DFT results

r2SCAN meta-GGA gives InNb₂Zr₂ [P4/nmm] a logarithmic mean energy of the phonons that couple in r2SCAN of 11.8 meV, a London penetration depth without defects in r2SCAN of 67 nm, a coherence length without defects in r2SCAN of 23 nm, a spread of the superconducting gap over the Fermi surface in r2SCAN of 63 % and a product of λ and the phonons' mean square energy in r2SCAN of 252 meV².
r2SCAN, Reuss's bound at 300 K gives CaZrB₂O₆ [R-3] a Reuss bulk modulus at 300 K by r2SCAN of 111.1 GPa.
r2SCAN meta-GGA predicts that CrGa₅Mn₄Ag₅Te₁₅ [Cm] has a density of 5.51 g/cm³, an energy above competing phases of 47 meV/atom and a cohesive energy of 3.01 eV/atom.
r2SCAN, from the optical spectrum gives C15 Laves phase Pd₂Ba [Fd-3m] a plasma energy of the free electrons of 2.00 eV.
r2SCAN with independent particles and HSE06's gap, where absorption reaches 1 per μm predicts that Hf₄Rb₄Ge₃O₁₆ [P1] (gap: HSE06, wavelength: 420, thickness: 500) has a photon energy at which absorption reaches 1 per μm of 4.72 eV.
r2SCAN meta-GGA gives Nb₇HfBaK₇O₂₄ [R3m] a bulk modulus of 133 GPa.
r2SCAN+U gives magnesiochromite (Cr₂MgO₄) a density of 4.39 g/cm³ and an energy above competing phases of -54 meV/atom. Experimentally, it has a density of 4.41 g/cm³ (spinel, specific gravity).
r2SCAN meta-GGA gives CaMg4HgSi [P4/mmm] a volume of 22.2 Å³ per atom.